Formula	Space group	Theory	Remark	ΔE_f [eV per atom]
Cd₂As₂O₅	#164	LDA	doubtful: it includes the strain energy of another functional's geometry	-1.11